Simulation summary

cyclo[CCCH(O)CHCHCH](ads) → CCHCHCHCH(C)O(ads) on Ru(10-11) by harmonic transition-state theory on optB88-vdW//rev-vdW-DF2 (remark: the same calculation in rev-vdW-DF2 missed its lab check on barriers) => log10 of the forward rate constant in s⁻¹ (200 °C) 2.9, log10 of the forward rate constant in s⁻¹ (300 °C) 4.7, log10 of the forward rate constant in s⁻¹ (400 °C) 6.0, log10 of the backward rate constant in s⁻¹ (300 °C) 2.6
dissociation of adsorbed MoI$_{2}$ into adsorbed MoI and I on O-precovered Mo(110) (6.2 O atoms per nm²), simulation cell of 1.12 nm² in the surface plane by harmonic transition-state theory on rev-vdW-DF2 (remark: this method missed its lab check on clean surfaces' barriers; the layer rearranges into a higher form than its reference, and a lower one may exist) => log10 of the forward rate constant in s⁻¹ (200 °C) 8.0, log10 of the forward rate constant in s⁻¹ (300 °C) 8.8, log10 of the forward rate constant in s⁻¹ (400 °C) 9.4, log10 of the backward rate constant in s⁻¹ (300 °C, per site at unit coverages) 12.0
loss of one H atom from adsorbed RhHF$_{5}$ to the Rh(111) surface, leaving RhF$_{5}$* and H* by harmonic transition-state theory on r2SCAN+rVV10//rev-vdW-DF2 (remark: the same calculation in rev-vdW-DF2 missed its lab check on barriers; the slab's lower magnetic state isn't used) => log10 of the forward rate constant in s⁻¹ (200 °C) 12.9, log10 of the forward rate constant in s⁻¹ (300 °C) 12.9, log10 of the forward rate constant in s⁻¹ (400 °C) 12.9, log10 of the backward rate constant in s⁻¹ (300 °C, per site at unit coverages) 4.9